Simulation summary

formula; symmetry; system; theory; remark; result
Sc-Pd-Al compound Sc2Pd5Al; Pbam; -; DFT-r2SCAN; -; "lattice constant a 5.591 Å; lattice constant b 10.96 Å; lattice constant c 4.116 Å"
strontium calcium lead telluride SrCaPb2Te4; P2/m; Bi substituting for Pb (BiPb) (site 1 of 2), 1 out of 8; DFT-HSE06; -; "lattice constant a 8.086 Å; lattice constant b 4.611 Å; lattice constant c 8.046 Å; mean distance from the doped site to its 6 nearest neighbours 3.310 Å; change in volume per atom 0.367 %"
zirconium titanium nitride Zr5Ti3N4; Pmm2; -; DFT-r2SCAN; -; "lattice constant a 3.209 Å; lattice constant b 7.378 Å; lattice constant c 7.500 Å"
lanthanum manganese fluoride LaMnF5; C2/c; -; DFT-r2SCAN; not the ground state; "lattice constant a 9.505 Å; lattice constant b 6.955 Å; lattice constant c 8.046 Å"
Mg7In2Ga2; C2/m; Pb substituting for In, 1 in 6; DFT-r2SCAN; -; "lattice constant a 7.019 Å; lattice constant b 8.498 Å; lattice constant c 8.460 Å; mean distance from the doped site to its 13 nearest neighbours 3.287 Å; change in volume per atom 0.765 %"
Zr5V2C2N5; P1; -; DFT-r2SCAN; -; "lattice constant a 3.172 Å; lattice constant b 7.182 Å; lattice constant c 7.785 Å"
Ge5Si2C9; P1; Sb substituting for Ge (SbGe) (site 2 of 5), 1 out of 15; DFT-r2SCAN; -; "lattice constant a 2.837 Å; lattice constant b 6.042 Å; lattice constant c 11.14 Å; mean distance from the doped site to its 3 nearest neighbours 2.156 Å; change in volume per atom 1.058 %"
Zr-Mo-Rh compound Zr3MoRh2; P4/mmm; Ti substituting for Zr (TiZr) (14-fold site), 1 out of 12; DFT-r2SCAN; -; "lattice constant a 3.306 Å; lattice constant c 9.729 Å; mean distance from the doped site to its 14 nearest neighbours 3.021 Å; change in volume per atom -1.269 %"
Zr3GeN; Cmcm; Mo substituting for Zr (14-fold site), 1 in 18; DFT-r2SCAN; -; "lattice constant a 3.470 Å; lattice constant b 11.21 Å; lattice constant c 8.564 Å; mean distance from the doped site to its 2 nearest neighbours 2.183 Å; change in volume per atom -1.446 %"
AuAgP2O4; Pm; -; r²SCAN+D3(BJ); -; "lattice constant a 5.289 Å; lattice constant b 2.732 Å; lattice constant c 16.39 Å; density 6.044 g/cm³; mean distance to the nearest neighbour 1.699 Å; β of the conventional cell 91.76 °"
UNi2Al3; Cmmm; Sc substituting for U, 1 in 6; DFT-PBEsol; -; "lattice constant a 5.124 Å; lattice constant b 8.874 Å; lattice constant c 3.979 Å; mean distance from the doped site to its 18 nearest neighbours 3.148 Å; change in volume per atom -0.357 %"
cobalt vanadium sulfide CoVS3; P2_1/m; -; DFT-r2SCAN; -; "lattice constant a 5.954 Å; lattice constant b 3.282 Å; lattice constant c 8.031 Å; density 4.527 g/cm³; mean distance to the nearest neighbour 2.255 Å; β of the conventional cell 105.6 °"